Calculated properties

r2SCAN+rVV10 gives the reaction O-[C3H9Si]* + Ru(EtCp)(NC4H4) → O-Ru(NC4H4)* + [C3H9Si]EtCp (Ru(EtCp)(NC4H4) = (ethylcyclopentadienyl)(pyrrolyl)ruthenium) at a full inhibitor layer of (dimethylamino)trimethylsilane (bound by SiMe3(NMe2) + H* → SiC3H9* + C2H7N; 0.7 per nm²) on methylated amorphous SiO2 (a model of SiOCH), with 2.8 Si-CH3 and 1.4 OH per nm² (1.45 nm² cell) (remark: not checked against measurements; a higher saddle may lie on the way; from a constrained structure, not a true saddle; one patch of a glass that a learned potential made; the slab may have a lower form) an apparent activation energy relative to the separated reactants of 3.83 eV and a reaction barrier from the adsorbed state of 4.51 eV.